{"compound": "isolated Mo atom adsorbed at the B-type ledge of Au(111) (triangular microfacet geometry)", "method": "transition-state theory on PBEsol with r2SCAN+rVV10's prefactor", "remark": "the same calculation in r2SCAN+rVV10 missed its lab check on barriers; the adatom is metastable, as it's lower once it enters or rearranges the surface", "rate per path of hopping along the step's foot (25 °C) [s⁻¹]": 3500, "rate per path of hopping along the step's foot (100 °C) [s⁻¹]": 200000, "rate per path of hopping along the step's foot (250 °C) [s⁻¹]": 2e+07, "rate per path of hopping along the step's foot (400 °C) [s⁻¹]": 2.7e+08}
{"compound": "isolated Rh atom adsorbed at the B-type ledge of Cu(111) (triangular microfacet geometry)", "method": "transition-state theory on PBEsol with r2SCAN+rVV10's prefactor", "remark": "the same calculation in r2SCAN+rVV10 missed its lab check on barriers; the adatom is metastable, as it's lower once it enters or rearranges the surface", "rate per path of hopping along the step's foot (25 °C) [s⁻¹]": 79000, "rate per path of hopping along the step's foot (100 °C) [s⁻¹]": 2.5e+06, "rate per path of hopping along the step's foot (250 °C) [s⁻¹]": 1.3e+08, "rate per path of hopping along the step's foot (400 °C) [s⁻¹]": 1.1e+09}
{"compound": "a single Mo adatom at a close-packed step, with Cu in every second site of its edge, of Mo(110)", "method": "transition-state theory on r2SCAN+rVV10", "remark": "this method missed its lab check on barriers; the adatom is metastable, as it's lower once it enters or rearranges the surface; the slab's magnetism may be an artefact; the added element's arrangement is assumed", "rate per path of hopping along the step's foot (25 °C) [s⁻¹]": 7.2, "rate per path of hopping along the step's foot (100 °C) [s⁻¹]": 1500, "rate per path of hopping along the step's foot (250 °C) [s⁻¹]": 680000, "rate per path of hopping along the step's foot (400 °C) [s⁻¹]": 2e+07}
{"compound": "lone Ru adatom at an A step (square microfacet) of Ru(0001), with Bi at every third step-edge site", "method": "transition-state theory on r2SCAN+rVV10 with PBEsol's prefactor", "remark": "this method missed its lab check on barriers; the adatom is metastable, as it's lower once it enters or rearranges the surface; functionals disagree on its spin; the slab's magnetism may be an artefact; the added element's arrangement is assumed", "rate per path of hopping along the step's foot (25 °C) [s⁻¹]": 1.4e-12, "rate per path of hopping along the step's foot (100 °C) [s⁻¹]": 1.3e-07, "rate per path of hopping along the step's foot (250 °C) [s⁻¹]": 0.057, "rate per path of hopping along the step's foot (400 °C) [s⁻¹]": 77}
{"compound": "a single Ir adatom at an A step (with a square microfacet), with Cu in every second site of its edge, of Ir(111)", "method": "transition-state theory on PBEsol with r2SCAN+rVV10's prefactor", "remark": "the same calculation in r2SCAN+rVV10 missed its lab check on barriers; the added element's arrangement is assumed", "rate per path of hopping along the step's foot (25 °C) [s⁻¹]": 1e-12, "rate per path of hopping along the step's foot (100 °C) [s⁻¹]": 8.8e-08, "rate per path of hopping along the step's foot (250 °C) [s⁻¹]": 0.038, "rate per path of hopping along the step's foot (400 °C) [s⁻¹]": 51}
{"compound": "single Ir adatom at a close-packed step of Rh(100)", "method": "transition-state theory on r2SCAN+rVV10 with PBEsol's prefactor", "remark": "this method missed its lab check on barriers; the program warned about an electronic state; the slab's magnetism may be an artefact", "rate per path of hopping along the step's foot (25 °C) [s⁻¹]": 0.0011, "rate per path of hopping along the step's foot (100 °C) [s⁻¹]": 1.4, "rate per path of hopping along the step's foot (250 °C) [s⁻¹]": 5100, "rate per path of hopping along the step's foot (400 °C) [s⁻¹]": 480000}
{"compound": "a single Mo adatom at a close-packed step of W(110)", "method": "transition-state theory on PBEsol with r2SCAN+rVV10's prefactor", "remark": "the same calculation in r2SCAN+rVV10 missed its lab check on barriers", "rate per path of hopping along the step's foot (25 °C) [s⁻¹]": 0.26, "rate per path of hopping along the step's foot (100 °C) [s⁻¹]": 110, "rate per path of hopping along the step's foot (250 °C) [s⁻¹]": 110000, "rate per path of hopping along the step's foot (400 °C) [s⁻¹]": 5.1e+06}
{"compound": "single Ni adatom at an A-type step on Ni(111)", "method": "transition-state theory on RPBE", "remark": "the same calculation in r2SCAN+rVV10 missed its lab check on barriers", "rate per path of hopping along the step's foot (25 °C) [s⁻¹]": 490000, "rate per path of hopping along the step's foot (100 °C) [s⁻¹]": 1.2e+07, "rate per path of hopping along the step's foot (250 °C) [s⁻¹]": 4.8e+08, "rate per path of hopping along the step's foot (400 °C) [s⁻¹]": 3.7e+09}
{"compound": "isolated Mo atom adsorbed at the B-type ledge of Pt(111) (triangular microfacet geometry)", "method": "transition-state theory on PBEsol", "remark": "the same calculation in r2SCAN+rVV10 missed its lab check on barriers; the adatom is metastable, as it's lower once it enters or rearranges the surface", "rate per path of hopping along the step's foot (25 °C) [s⁻¹]": 3.6, "rate per path of hopping along the step's foot (100 °C) [s⁻¹]": 880, "rate per path of hopping along the step's foot (250 °C) [s⁻¹]": 460000, "rate per path of hopping along the step's foot (400 °C) [s⁻¹]": 1.5e+07}
{"compound": "isolated Cu atom adsorbed at the B-type ledge of Co(0001) (triangular microfacet geometry)", "method": "transition-state theory on r2SCAN+rVV10 with RPBE's prefactor", "remark": "this method missed its lab check on barriers", "rate per path of hopping along the step's foot (25 °C) [s⁻¹]": 1.2e+08, "rate per path of hopping along the step's foot (100 °C) [s⁻¹]": 8.3e+08, "rate per path of hopping along the step's foot (250 °C) [s⁻¹]": 7.5e+09, "rate per path of hopping along the step's foot (400 °C) [s⁻¹]": 2.5e+10}
{"compound": "lone aluminum adatom at an A step on Al(111) whose edge has germanium in every second site", "method": "transition-state theory on RPBE with r2SCAN+rVV10's prefactor", "remark": "the same calculation in r2SCAN+rVV10 missed its lab check on barriers; the adatom is metastable, as it's lower once it enters or rearranges the surface; the added element's arrangement is assumed", "rate per path of hopping along the step's foot (25 °C) [s⁻¹]": 4.8e+06, "rate per path of hopping along the step's foot (100 °C) [s⁻¹]": 8.1e+07, "rate per path of hopping along the step's foot (250 °C) [s⁻¹]": 2e+09, "rate per path of hopping along the step's foot (400 °C) [s⁻¹]": 1.2e+10}